Within r²SCAN+D4, AuI in P42/ncm is found to have an effective electron mass m_n* in the direction of lowest mass of 0.42 m_e, an effective electron mass m_n* in the direction of largest mass of 0.57 m_e, an electron DOS mass of 1.37 m_e, a CB to CB+1 separation ΔE at the CBM k-point of 0.09 eV, a smallest vertical gap to the next band up among states near the conduction band edge of 0.00 eV and a lowest hole effective mass in any crystal direction of 0.43 m_e.